DFT results

Calculations on the reaction Si-O + NH3 → Si-NH2 + H-O of one molecule with one Si-O bond in a-SiO2 with a low mass density (at one 1.63 Å bond picked as typical, with the attacked Si bonded to 4 O, and the leaving O to 2 Si at an angle of 127° to the bond, at the transition state) with r2SCAN+rVV10 (remark: the glass is a bond-switching model) yield a partial charge of the attacked silicon from Bader analysis of 3.21 e, a Bader charge q(O) of the leaving atom of -1.52 e, a QTAIM charge of the molecule's N atom of -1.55 e and a Bader charge on the transferred H atom of 0.64 e.